r2SCAN+rVV10 run on P63/mmc Ti3Al(0001) on P63/mmc C(0001) finished: separation work = 1.59 J/m², shortest nearest-neighbor distance across the interface = 2.20 angstrom, ΔΦ (Ti₃Al relative to C) = 0.07 eV
r2SCAN+rVV10 run on Ga (010)/ThO₂ (111) interface (remark: this method failed a lab check: a work of adhesion's change between two substrates) finished: ideal work of separation (W_sep) = 0.56 J/m², effective work of adhesion min(W_sep, 2γ_metal) = 0.56 J/m², equilibrium wetting angle θeq = 125 deg